DFT results

crystal, space group, case, functional, result
β-Si3N4, P63/m, "Ag on Si's site, charge -1, spin 1, about Cs symmetry, nucleus: N with 2 Si at 1.69 Å and 1 Ag at 2.03 Å, 2.03 Å from the atom with the most spin", HSE, integrated p spin density inside the atomic PAW sphere 0.248 electrons
the first transition state in the aqueous cleavage of the Ti-O bond of TiF3-OSi(OH)3 (a cluster model of a silicate of Ti) by H3PO4, -, "3 further explicit waters, etchant at 1 mol/L, a path on which the metal first binds the new group; at this point: Ti-O forms", ωB97M-V/SMD//B3LYP-D4, Ti(central)–O(leaving) Wiberg index 0.99; central Ti atomic charge (IAO) 1.66 e; q_IAO(leaving O) -0.86 e; Wiberg bond order of the Ti–O bond being formed 0.03